Computed values

According to r2SCAN, orthorhombic intermetallic CsHg2 (Imma, #74) has a field gradient Vzz (Cs) of 1.43 ×10²¹ V/m², a field gradient's asymmetry (Cs) of 0.40, a quadrupole coupling size (Cs) of 0.119 MHz and a highest NQR line (Cs) of 0.025 MHz.
According to r2SCAN, cubic potassium europium manganese hydride KEuMnH6 (F-43m, #216) has a field gradient Vzz (H) of 0.74 ×10²¹ V/m², a field gradient's asymmetry (H) of 0.19, a quadrupole coupling size (H) of 0.051 MHz and a highest NQR line (H) of 0.041 MHz.
According to r2SCAN, Ta14NbSn (Cmmm) has a field gradient Vzz (Nb) of 11.7 ×10²¹ V/m², a field gradient's asymmetry (Nb) of 0.08, a quadrupole coupling size (Nb) of 90.3 MHz, a highest NQR line (Nb) of 15.0 MHz, a field gradient Vzz (Sn) of -3.44 ×10²¹ V/m² and a field gradient's asymmetry (Sn) of 0.97.
At the r2SCAN+U level, trigonal sodium lithium chromium chloride NaLiCrCl6 (P312, #149) shows a field gradient Vzz (Na) of -0.09 ×10²¹ V/m², a field gradient's asymmetry (Na) of 0.00, a quadrupole coupling size (Na) of 0.221 MHz, a highest NQR line (Na) of 0.111 MHz, a field gradient Vzz (Li) of 0.01 ×10²¹ V/m² and a field gradient Vzz (Cr) of 2.00 ×10²¹ V/m².
According to r2SCAN+rVV10, monoclinic cesium potassium zinc iodide CsKZnI4 (P2_1/m, #11) has a field gradient Vzz (Cs) of 3.08 ×10²¹ V/m², a field gradient's asymmetry (Cs) of 0.65, a quadrupole coupling size (Cs) of 0.255 MHz, a highest NQR line (Cs) of 0.052 MHz, a field gradient Vzz (K) of -0.81 ×10²¹ V/m² and a field gradient's asymmetry (K) of 0.77.
According to r2SCAN+rVV10, La4BiSb2As (P2/m) has a field gradient Vzz (Bi) of -1.36 ×10²¹ V/m², a field gradient's asymmetry (Bi) of 0.63, a quadrupole coupling size (Bi) of 13.9 MHz, a highest NQR line (Bi) of 2.23 MHz, a field gradient Vzz (As) of -0.46 ×10²¹ V/m² and a field gradient's asymmetry (As) of 0.21.
According to r2SCAN+U+rVV10, monoclinic iron chloride FeCl2 (C2/m, #12) has a field gradient Vzz (Fe) of 20.3 ×10²¹ V/m², a field gradient's asymmetry (Fe) of 0.10, a field gradient Vzz (Cl) of -2.57 ×10²¹ V/m², a field gradient's asymmetry (Cl) of 0.20, a quadrupole coupling size (Cl) of 5.08 MHz and a highest NQR line (Cl) of 2.56 MHz.
According to r2SCAN, cubic lanthanum rhodium phosphide La4Rh7P6 (Im-3m, #229) has a field gradient Vzz (La) of 16.1 ×10²¹ V/m², a field gradient's asymmetry (La) of 0.00, a quadrupole coupling size (La) of 80.0 MHz, a highest NQR line (La) of 17.1 MHz, a field gradient Vzz (P) of 3.20 ×10²¹ V/m² and a field gradient's asymmetry (P) of 0.00.